DFT results

With r2SCAN, we obtain for orthorhombic Pt₂PdCo₃ [Amm2, orthorhombic] (spins alternating (010) planes) a density of states within about 0.4 eV of the Fermi level of 0.903 states/eV per atom and a largest spin moment on one atom of 2.149 μB.
With PET-MAD-S 1.6 (machine-learned potential), we obtain for tetragonal AlIn₃La₁₂ [P4/mmm, tetragonal] a lowest optical phonon at the zone centre (negative if imaginary) of -31.49 cm⁻¹.